Relaxed structures from a DFT study of H2 adsorbed on Ru/Si-terminated CsCl-type RuSi(110) precovered with 6.2 P per nm²

They can include metastable forms and reference structures, such as a clean host or a free molecule. Learned potentials proposed many of the starting structures, and made any amorphous part.

A slab (H2P6Ru32Si32), relaxed in rev-vdW-DF2 with the first 32 atoms held:
72
Lattice="10.1525 0 0 -3.3842 9.5719 0 0 0 25" pbc="T T F"
Ru 0.846 1.196 6
Si 3.384 1.196 6
Ru 5.922 1.196 6
Si 8.46 1.196 6
Si 0 3.59 6
Ru 2.538 3.59 6
Si 5.076 3.59 6
Ru 7.614 3.59 6
Ru -0.846 5.982 6
Si 1.692 5.982 6
Ru 4.23 5.982 6
Si 6.768 5.982 6
Si -1.692 8.375 6
Ru 0.846 8.375 6
Si 3.384 8.375 6
Ru 5.922 8.375 6
Si 0 0 8.072
Ru 2.538 0 8.072
Si 5.076 0 8.072
Ru 7.614 0 8.072
Ru -0.846 2.393 8.072
Si 1.692 2.393 8.072
Ru 4.23 2.393 8.072
Si 6.768 2.393 8.072
Si -1.692 4.786 8.072
Ru 0.846 4.786 8.072
Si 3.384 4.786 8.072
Ru 5.922 4.786 8.072
Ru -2.538 7.179 8.072
Si 0 7.179 8.072
Ru 2.538 7.179 8.072
Si 5.076 7.179 8.072
Ru 0.839 1.187 10.114
Ru 5.907 1.204 10.134
Ru 7.602 3.601 10.134
Ru -0.834 5.971 10.134
Ru 0.861 8.368 10.134
Ru 5.929 8.385 10.114
Si 3.348 1.204 10.163
Si 8.473 1.187 10.193
Si 0.019 3.558 10.163
Ru 2.544 3.598 10.15
Si 5.105 3.57 10.166
Si 1.664 6.003 10.166
Ru 4.225 5.975 10.151
Si 6.75 6.014 10.163
Si -1.705 8.385 10.193
Si 3.42 8.368 10.163
Si 5.075 0.002 12.107
Si -1.69 4.785 12.107
Si 3.385 4.787 12.114
Ru 2.561 0.085 12.185
Ru -0.774 2.442 12.185
Si 1.701 2.406 12.239
Si 6.823 2.355 12.227
Ru 7.544 7.128 12.185
Si -0.054 7.218 12.227
Si 5.068 7.167 12.245
Ru 4.206 9.489 12.185
Ru 4.245 2.401 12.272
Ru 0.849 4.802 12.272
Ru 5.921 4.77 12.274
Ru 2.524 7.173 12.274
Si 6.767 9.57 12.284
P 4.058 0.688 14.066
P -0.704 4.055 14.066
P 4.396 4.071 14.082
P 2.372 5.501 14.082
P 7.477 5.516 14.065
P 2.708 8.888 14.065
H 5.509 7.143 15.788
H 4.892 7.576 15.788

A slab (H2P6Ru32Si32), relaxed in rev-vdW-DF2 with the first 32 atoms held:
72
Lattice="10.1525 0 0 -3.3842 9.5719 0 0 0 25" pbc="T T F"
Ru 0.846 1.196 6
Si 3.384 1.196 6
Ru 5.922 1.196 6
Si 8.46 1.196 6
Si 0 3.59 6
Ru 2.538 3.59 6
Si 5.076 3.59 6
Ru 7.614 3.59 6
Ru -0.846 5.982 6
Si 1.692 5.982 6
Ru 4.23 5.982 6
Si 6.768 5.982 6
Si -1.692 8.375 6
Ru 0.846 8.375 6
Si 3.384 8.375 6
Ru 5.922 8.375 6
Si 0 0 8.072
Ru 2.538 0 8.072
Si 5.076 0 8.072
Ru 7.614 0 8.072
Ru -0.846 2.393 8.072
Si 1.692 2.393 8.072
Ru 4.23 2.393 8.072
Si 6.768 2.393 8.072
Si -1.692 4.786 8.072
Ru 0.846 4.786 8.072
Si 3.384 4.786 8.072
Ru 5.922 4.786 8.072
Ru -2.538 7.179 8.072
Si 0 7.179 8.072
Ru 2.538 7.179 8.072
Si 5.076 7.179 8.072
Ru 0.839 1.187 10.114
Ru 5.908 1.204 10.135
Ru 7.602 3.601 10.134
Ru -0.834 5.971 10.135
Ru 0.861 8.367 10.134
Ru 5.929 8.385 10.114
Si 3.348 1.204 10.163
Si 8.473 1.187 10.193
Si 0.019 3.558 10.164
Ru 2.544 3.598 10.151
Si 5.104 3.569 10.166
Si 1.664 6.002 10.166
Ru 4.224 5.974 10.15
Si 6.75 6.014 10.163
Si -1.705 8.385 10.193
Si 3.42 8.368 10.163
Si 3.384 4.786 12.114
Si 8.458 4.787 12.107
Si 1.693 9.571 12.107
Ru 2.562 0.084 12.185
Ru -0.776 2.444 12.185
Si 1.7 2.405 12.244
Si 6.822 2.354 12.227
Ru 7.542 7.13 12.185
Si -0.055 7.217 12.227
Si 5.067 7.166 12.239
Ru 4.208 9.487 12.185
Si 0.001 0.002 12.284
Ru 4.245 2.399 12.274
Ru 0.847 4.802 12.274
Ru 5.919 4.77 12.272
Ru 2.524 7.171 12.272
P 4.06 0.684 14.065
P -0.709 4.057 14.065
P 4.396 4.071 14.082
P 2.373 5.502 14.082
P 7.472 5.518 14.067
P 2.711 8.885 14.066
H 1.883 2.04 15.791
H 1.258 2.462 15.797

A slab (H2P6Ru32Si32), relaxed in rev-vdW-DF2 with the first 32 atoms held:
72
Lattice="10.1525 0 0 -3.3842 9.5719 0 0 0 25" pbc="T T F"
Ru 0.846 1.196 6
Si 3.384 1.196 6
Ru 5.922 1.196 6
Si 8.46 1.196 6
Si 0 3.59 6
Ru 2.538 3.59 6
Si 5.076 3.59 6
Ru 7.614 3.59 6
Ru -0.846 5.982 6
Si 1.692 5.982 6
Ru 4.23 5.982 6
Si 6.768 5.982 6
Si -1.692 8.375 6
Ru 0.846 8.375 6
Si 3.384 8.375 6
Ru 5.922 8.375 6
Si 0 0 8.072
Ru 2.538 0 8.072
Si 5.076 0 8.072
Ru 7.614 0 8.072
Ru -0.846 2.393 8.072
Si 1.692 2.393 8.072
Ru 4.23 2.393 8.072
Si 6.768 2.393 8.072
Si -1.692 4.786 8.072
Ru 0.846 4.786 8.072
Si 3.384 4.786 8.072
Ru 5.922 4.786 8.072
Ru -2.538 7.179 8.072
Si 0 7.179 8.072
Ru 2.538 7.179 8.072
Si 5.076 7.179 8.072
Ru 0.84 1.187 10.114
Ru 5.908 1.204 10.134
Ru 7.602 3.601 10.134
Ru -0.834 5.971 10.134
Ru 0.861 8.367 10.134
Ru 5.929 8.385 10.114
Si 3.348 1.204 10.163
Si 8.474 1.187 10.193
Si 0.019 3.558 10.163
Ru 2.544 3.598 10.151
Si 5.104 3.569 10.166
Si 1.664 6.002 10.166
Ru 4.225 5.974 10.15
Si 6.75 6.014 10.163
Si -1.705 8.385 10.193
Si 3.421 8.368 10.163
Si 3.384 4.785 12.114
Si 8.459 4.787 12.107
Si 1.694 9.57 12.107
Ru 2.563 0.084 12.185
Ru -0.775 2.444 12.185
Si 1.7 2.405 12.244
Si 6.822 2.354 12.227
Ru 7.542 7.13 12.185
Si -0.054 7.217 12.227
Si 5.067 7.166 12.239
Ru 4.208 9.487 12.185
Si 0.002 0.003 12.284
Ru 4.245 2.399 12.274
Ru 0.847 4.802 12.274
Ru 5.92 4.77 12.272
Ru 2.524 7.171 12.272
P 4.061 0.684 14.065
P -0.709 4.056 14.065
P 4.397 4.071 14.082
P 2.373 5.502 14.082
P 7.473 5.518 14.067
P 2.711 8.884 14.067
H 1.893 2.019 15.736
H 1.28 2.458 15.74

A slab (H2P6Ru32Si32), relaxed in rev-vdW-DF2 with the first 32 atoms held:
72
Lattice="10.1525 0 0 -3.3842 9.5719 0 0 0 25" pbc="T T F"
Ru 0.846 1.196 6
Si 3.384 1.196 6
Ru 5.922 1.196 6
Si 8.46 1.196 6
Si 0 3.59 6
Ru 2.538 3.59 6
Si 5.076 3.59 6
Ru 7.614 3.59 6
Ru -0.846 5.982 6
Si 1.692 5.982 6
Ru 4.23 5.982 6
Si 6.768 5.982 6
Si -1.692 8.375 6
Ru 0.846 8.375 6
Si 3.384 8.375 6
Ru 5.922 8.375 6
Si 0 0 8.072
Ru 2.538 0 8.072
Si 5.076 0 8.072
Ru 7.614 0 8.072
Ru -0.846 2.393 8.072
Si 1.692 2.393 8.072
Ru 4.23 2.393 8.072
Si 6.768 2.393 8.072
Si -1.692 4.786 8.072
Ru 0.846 4.786 8.072
Si 3.384 4.786 8.072
Ru 5.922 4.786 8.072
Ru -2.538 7.179 8.072
Si 0 7.179 8.072
Ru 2.538 7.179 8.072
Si 5.076 7.179 8.072
Ru 0.84 1.187 10.114
Ru 5.908 1.204 10.134
Ru 7.602 3.601 10.134
Ru -0.834 5.971 10.135
Ru 0.861 8.367 10.134
Ru 5.929 8.385 10.114
Si 3.348 1.203 10.163
Si 8.473 1.187 10.193
Si 0.019 3.558 10.163
Ru 2.544 3.597 10.151
Si 5.104 3.569 10.166
Si 1.664 6.002 10.166
Ru 4.224 5.974 10.15
Si 6.75 6.014 10.163
Si -1.705 8.384 10.193
Si 3.42 8.368 10.163
Si 3.384 4.785 12.114
Si 8.459 4.787 12.107
Si 1.694 9.571 12.107
Ru 2.562 0.083 12.185
Ru -0.776 2.443 12.185
Si 1.7 2.404 12.244
Si 6.822 2.354 12.227
Ru 7.542 7.129 12.185
Si -0.054 7.217 12.227
Si 5.067 7.166 12.239
Ru 4.208 9.487 12.185
Si 0.002 0.002 12.284
Ru 4.244 2.399 12.274
Ru 0.847 4.802 12.274
Ru 5.919 4.77 12.272
Ru 2.524 7.171 12.272
P 4.06 0.684 14.065
P -0.709 4.056 14.065
P 4.396 4.071 14.082
P 2.372 5.502 14.082
P 7.472 5.517 14.067
P 2.711 8.884 14.067
H 1.876 2.009 15.787
H 1.258 2.441 15.784

A slab (H2P6Ru32Si32), relaxed in rev-vdW-DF2 with the first 32 atoms held:
72
Lattice="10.1525 0 0 -3.3842 9.5719 0 0 0 25" pbc="T T F"
Ru 0.846 1.196 6
Si 3.384 1.196 6
Ru 5.922 1.196 6
Si 8.46 1.196 6
Si 0 3.59 6
Ru 2.538 3.59 6
Si 5.076 3.59 6
Ru 7.614 3.59 6
Ru -0.846 5.982 6
Si 1.692 5.982 6
Ru 4.23 5.982 6
Si 6.768 5.982 6
Si -1.692 8.375 6
Ru 0.846 8.375 6
Si 3.384 8.375 6
Ru 5.922 8.375 6
Si 0 0 8.072
Ru 2.538 0 8.072
Si 5.076 0 8.072
Ru 7.614 0 8.072
Ru -0.846 2.393 8.072
Si 1.692 2.393 8.072
Ru 4.23 2.393 8.072
Si 6.768 2.393 8.072
Si -1.692 4.786 8.072
Ru 0.846 4.786 8.072
Si 3.384 4.786 8.072
Ru 5.922 4.786 8.072
Ru -2.538 7.179 8.072
Si 0 7.179 8.072
Ru 2.538 7.179 8.072
Si 5.076 7.179 8.072
Ru 0.839 1.187 10.114
Ru 5.907 1.204 10.134
Ru 7.602 3.601 10.134
Ru -0.834 5.971 10.134
Ru 0.861 8.368 10.134
Ru 5.929 8.385 10.114
Si 3.348 1.203 10.163
Si 8.473 1.187 10.193
Si 0.018 3.558 10.163
Ru 2.544 3.598 10.15
Si 5.105 3.57 10.166
Si 1.664 6.003 10.166
Ru 4.225 5.975 10.151
Si 6.75 6.014 10.163
Si -1.705 8.385 10.193
Si 3.42 8.369 10.163
Si 5.075 0.001 12.107
Si -1.691 4.785 12.107
Si 3.385 4.787 12.114
Ru 2.561 0.085 12.186
Ru -0.774 2.442 12.186
Si 1.701 2.406 12.239
Si 6.823 2.355 12.227
Ru 7.544 7.128 12.185
Si -0.054 7.218 12.228
Si 5.067 7.167 12.243
Ru 4.206 9.489 12.185
Ru 4.244 2.401 12.272
Ru 0.849 4.802 12.272
Ru 5.921 4.77 12.274
Ru 2.523 7.173 12.274
Si 6.767 9.57 12.285
P 4.058 0.688 14.066
P -0.705 4.055 14.066
P 4.396 4.07 14.082
P 2.372 5.501 14.082
P 7.476 5.516 14.065
P 2.708 8.888 14.065
H 5.481 7.108 15.809
H 4.857 7.53 15.819
